{"formula": "CsTa2WTeSe3S2", "sg": "Pmm2", "case": "compare: mixture", "xc": "BEEF-vdW", "E_f (BEEF-vdW) [eV per atom]": -0.816, "BEEF-vdW ensemble standard deviation of the formation energy [eV per atom]": 0.093, "ensemble spread of the energy of decomposition into competing phases [meV per atom]": 11, "share of ensemble functionals that energetically favor it over the mixture of competing phases [%]": 0.00}
{"formula": "LaNiSb", "sg": "No. 194", "case": "compare: mixture", "xc": "BEEF-vdW", "E_f (BEEF-vdW) [eV per atom]": -0.869, "BEEF-vdW ensemble standard deviation of the formation energy [eV per atom]": 0.142, "ensemble spread of the energy of decomposition into competing phases [meV per atom]": 82, "share of ensemble functionals that energetically favor it over the mixture of competing phases [%]": 64}
{"formula": "Zr2NbGe2", "sg": "P4/mbm", "case": "compare: mixture", "xc": "BEEF-vdW", "E_f (BEEF-vdW) [eV per atom]": -0.728, "BEEF-vdW ensemble standard deviation of the formation energy [eV per atom]": 0.126, "ensemble spread of the energy of decomposition into competing phases [meV per atom]": 23, "share of ensemble functionals that energetically favor it over the mixture of competing phases [%]": 26}
{"formula": "ordered Hf₀.₅Ti₀.₅N", "sg": "No. 166", "case": "compare: mixture", "xc": "BEEF-vdW", "E_f (BEEF-vdW) [eV per atom]": -1.601, "BEEF-vdW ensemble standard deviation of the formation energy [eV per atom]": 0.233, "ensemble spread of the energy of decomposition into competing phases [meV per atom]": 9, "share of ensemble functionals that energetically favor it over the mixture of competing phases [%]": 0.00}
{"formula": "Ba₃Y₂Zr₂Si₁₆N₂₈", "sg": "No. 156", "case": "compare: mixture", "xc": "BEEF-vdW", "E_f (BEEF-vdW) [eV per atom]": -1.164, "BEEF-vdW ensemble standard deviation of the formation energy [eV per atom]": 0.174, "ensemble spread of the energy of decomposition into competing phases [meV per atom]": 7, "share of ensemble functionals that energetically favor it over the mixture of competing phases [%]": 0.00}
{"formula": "NiGe₂", "sg": "No. 64", "case": "compare: mixture", "xc": "BEEF-vdW", "E_f (BEEF-vdW) [eV per atom]": -0.109, "BEEF-vdW ensemble standard deviation of the formation energy [eV per atom]": 0.137, "ensemble spread of the energy of decomposition into competing phases [meV per atom]": 70, "share of ensemble functionals that energetically favor it over the mixture of competing phases [%]": 20}
{"formula": "Zr3Ti6SbO20", "sg": "P2", "case": "compare: mixture", "xc": "BEEF-vdW", "E_f (BEEF-vdW) [eV per atom]": -2.961, "BEEF-vdW ensemble standard deviation of the formation energy [eV per atom]": 0.277, "ensemble spread of the energy of decomposition into competing phases [meV per atom]": 19, "share of ensemble functionals that energetically favor it over the mixture of competing phases [%]": 7}